Computed values

MgHgZnTe3 in P2 by DFT (LDA) → volume 28.0 Å^3/atom
Ru-Cu-Al compound Ru₂CuAl₃ in #123 by DFT (PBEsol) (remark: without LO-TO splitting) → ω_max(Γ) 377 cm^-1
CdAu₂SiTe₄ in #82, with the lattice vectors of Au₂ZnSiTe₄ by TPSSh → calculated Eg^dir 0.610 eV
lead cadmium sulfide PbCd₅S₆ in #146, with the lattice vectors of PbCd₅Se₆ by SevenNet-0 (machine-learned potential) → lowest q = 0 optical phonon frequency ν_opt (minus sign if imaginary) 42.76 cm^-1